RPBE + harmonic transition-state theory on rescaled rev-vdW-DF2 geometries and vibrations predicts that outward diffusion of N at the Si-terminated NbSi2(10-12) surface (the most weakly bound atom of an adsorbed layer of 4.9 N atoms/nm² (5 per cell), with the others left on the surface, from its most stable site up to 2.15 Å deep to that on the surface) (remark: not checked against measurements) has a log10 of the rate coefficient in 1/s at 200 °C of 7.9, a log10 of the rate coefficient in 1/s at 300 °C of 8.8 and a log10 of the rate coefficient in 1/s at 400 °C of 9.5.
BEEF-vdW + harmonic transition-state theory on rescaled rev-vdW-DF2 geometries and vibrations predicts that phosphorus in-diffusion at the stepped Rh(211) surface (1.4 P per nm², inward diffusion, most stable site on the surface to most stable site at 2.15–4.3 Å depth) (remark: not checked against measurements; a lower route may have been missed) has a log10 of the rate coefficient in 1/s at 200 °C of -25.1, a log10 of the rate coefficient in 1/s at 300 °C of -18.6 and a log10 of the rate coefficient in 1/s at 400 °C of -14.0.
transition-state theory on r2SCAN+rVV10 gives the reaction Si-CH3 + HBr → Si-Br + CH4 of one molecule with one Si-CH3 bond in methyl-terminated OSG (SiCOH) with Me/Si ≈ 0.33 (Si30C10O55H30 cell) (1.84 Å bond selected for a low-energy activated complex, first shell of 3 O and 1 C for the attacked Si, 3 H and 1 Si for the leaving C, Si–C–neighbor angles 111°, 111°, 111°) (remark: not checked against measurements; the glass is a bond-switching model; may be several orders of magnitude too high; no tunnelling or back reaction) a log10 of the rate constant in s⁻¹ from the pre-reaction complex at 25 °C of -16.8 and a log10 of the rate in s⁻¹, normalized per bond, at the equilibrium gas loading for 1 bar and 25 °C of -18.1.
rev-vdW-DF2 + harmonic transition-state theory predicts that N migration (outward) at ScSi(010) (Sc termination) (axes c < a < b, 1.7 N atoms/nm², from the most stable site within 2.15 Å below the surface to the most stable surface site) (remark: not checked against measurements) has a log10 of the rate coefficient in 1/s at 200 °C of 0.0, a log10 of the rate coefficient in 1/s at 300 °C of 2.3 and a log10 of the rate coefficient in 1/s at 400 °C of 3.9.
transition-state theory on r2SCAN+rVV10 gives the reaction Na-O + NH3 → Na-NH2 + H-O of one molecule with one Na-O bond in a-Na2Si2O5 (one representative site: d(Na–O) = 2.33 Å, attacked Na neighbors 5 O, leaving O neighbors 1 Si + 3 Na, ∠Na–O–X = 94°, 101°, 113° from this bond) (remark: not checked against measurements; a learned potential made the glass; other bonds change too; the search is unsure in glasses with a metal; the attacked bond doesn't fully break; no tunnelling or back reaction) a log10 of the rate constant in s⁻¹ from the pre-reaction complex at 400 °C of -2.2, a log10 of the rate in s⁻¹, normalized per bond, at the equilibrium gas loading for 1 bar and 400 °C of -8.9, a log10 of the rate constant in s⁻¹ from the pre-reaction complex at 900 °C of 4.5 and a log10 of the rate in s⁻¹, normalized per bond, at the equilibrium gas loading for 1 bar and 900 °C of -2.8.
transition-state theory on r2SCAN+rVV10 predicts that the reaction Si-N + H2 → Si-H + H-N of one molecule with one Si-N bond in a-Hf2Si2O5N2 (at one 1.74 Å bond picked as typical, with the attacked Si bonded to 1 O and 3 N, and the leaving N to 2 Si and 1 Hf at angles of 91° and 138° to the bond) (remark: not checked against measurements; a learned potential made the glass; other bonds change too; the search is unsure in glasses with a metal; the attacked bond doesn't fully break; no tunnelling or back reaction) has a log10 of the rate constant in s⁻¹ from the pre-reaction complex at 400 °C of -9.1, a log10 of the rate in s⁻¹, normalized per bond, at the equilibrium gas loading for 1 bar and 400 °C of -13.5, a log10 of the rate constant in s⁻¹ from the pre-reaction complex at 900 °C of -0.2 and a log10 of the rate in s⁻¹, normalized per bond, at the equilibrium gas loading for 1 bar and 900 °C of -5.0.
RPBE + harmonic transition-state theory on rescaled rev-vdW-DF2 geometries and vibrations gives outward F diffusion at Ti5Si3(0001) (Si/Ti termination) (adsorbed fluorine at 4.2 atoms per nm² (2 per cell), only the most loosely bound atom below the surface, moving from its most favorable site between 2.15 and 4.3 Å deep to the most favorable one at most 2.15 Å deep) (remark: not checked against measurements) a log10 of the rate coefficient in 1/s at 200 °C of -9.0, a log10 of the rate coefficient in 1/s at 300 °C of -5.3 and a log10 of the rate coefficient in 1/s at 400 °C of -2.6.
transition-state theory on r2SCAN+rVV10 gives the reaction Zr-O + H2S → Zr-SH + H-O of one molecule with one Zr-O bond in a-ZrO2 (a single bond of length 2.23 Å selected for low TS energy, target Zr bound to 6 O, departing O bound to 4 Zr at 96°, 100° and 121° from the bond) (remark: not checked against measurements; a learned potential made the glass; other bonds change too; the search is unsure in glasses with a metal; includes the molecule's move from another atom, where it may react more easily; the attacked bond doesn't fully break; no tunnelling or back reaction) a log10 of the rate constant in s⁻¹ from the pre-reaction complex at 400 °C of 12.2 and a log10 of the rate constant in s⁻¹ from the pre-reaction complex at 900 °C of 12.6.